At the GGA-PBEsol level, Sr3CaS2O2 (Cmmm, No. 65) shows a bulk elastic modulus of 65 GPa.
At the PET-OMAD-S (machine-learned potential) level, BeMg4S4Te (R3m, No. 160) shows a bulk elastic modulus of 53 GPa.
At the PET-OMat-S+D3(BJ) (machine-learned potential) level, Nb2AsP (Pc, No. 7) shows a bulk elastic modulus of 186 GPa.
According to GGA-PBEsol, Al2ZnSnN4 (Pm, No. 6) has a bulk elastic modulus of 171 GPa.
At the GGA-PBEsol level, Hf8Ag2CuNi (I4/mmm) shows a bulk elastic modulus of 131 GPa.
At the MACE-MPA-0 (machine-learned potential) level, SrGaB2O6 (R-3, No. 148) shows a bulk elastic modulus of 104 GPa.
At the HSE level, Zr8Sn3Ge (P422) shows a bulk elastic modulus of 114 GPa.
At the GGA-PBEsol level, ScRu2GeP (I4mm, No. 107) shows a bulk elastic modulus of 180 GPa.
According to GGA-PBEsol, YNiSi (P63/mmc, No. 194) has a bulk elastic modulus of 112 GPa.
At the SevenNet-0 (machine-learned potential) level, YCu4Zn2 (I4/mmm, No. 139) shows a bulk elastic modulus of 104 GPa.
According to GGA-PBEsol, MgRuTe (F-43m) has a bulk elastic modulus of 105 GPa.
According to HISS, Rb2In2PbSn (P4mm, No. 99) has a bulk elastic modulus of 18 GPa.
According to PET-OMAD-S (machine-learned potential), Ti2W (I4/mmm, No. 139) has a bulk elastic modulus of 133 GPa.
According to GGA-PBEsol, Lu4Se3S3 (Pmc21, No. 26) has a bulk elastic modulus of 75 GPa.
At the GGA-PBEsol level, Nb8Cr (I4/mmm) shows a bulk elastic modulus of 187 GPa.
At the GGA-PBEsol level, CaPtMnSi2 (I-4m2) shows a bulk elastic modulus of 128 GPa.
According to GGA-PBEsol, Y3InN (Pm-3m, No. 221) has a bulk elastic modulus of 94 GPa.
At the GGA-PBEsol level, Ag2Pb2Se3 (C2/m) shows a bulk elastic modulus of 31 GPa.
According to PET-OMat-S (machine-learned potential), LaYPd4Al2 (P-6m2, No. 187) has a bulk elastic modulus of 92 GPa.
According to GGA-PBEsol, BeAg2I2Br2 (Fmm2, No. 42) has a bulk elastic modulus of 17 GPa.
At the GGA-PBEsol level, K2NaLiS2 (P-4m2, No. 115) shows a bulk elastic modulus of 28 GPa.
According to EAM (force field), Ni3Pd (I4/mmm) has a bulk elastic modulus of 157 GPa.
At the HSE level, CaMgLa2 (Fm-3m, No. 225) shows a bulk elastic modulus of 28 GPa.
According to r²SCAN, Al4Nb7Mo (I4/mmm) has a bulk elastic modulus of 166 GPa.
According to HSE, RuCo2Ga (Fm-3m, No. 225) has a bulk elastic modulus of 153 GPa.
According to GGA-PBEsol, CrRh2 (P63/mmc, No. 194) has a bulk elastic modulus of 281 GPa.
According to r²SCAN, Hf3SiO8 (P-43m, No. 215) has a bulk elastic modulus of 260 GPa.
At the GGA-PBEsol level, AlRhF6 (R-3, No. 148) shows a bulk elastic modulus of 51 GPa.
According to SevenNet-l3i5 (machine-learned potential), BaAu2Ga (R-3m, No. 166) has a bulk elastic modulus of 52 GPa.
According to PET-OMat-S (machine-learned potential), Cs5AgO2Te (P4/mmm, No. 123) has a bulk elastic modulus of 16 GPa.
At the GGA-PBEsol level, Sb2SSe2 (Pnnm) shows a bulk elastic modulus of 41 GPa.
At the SG4 level, LuRhH6 (R-3m, No. 166) shows a bulk elastic modulus of 91 GPa.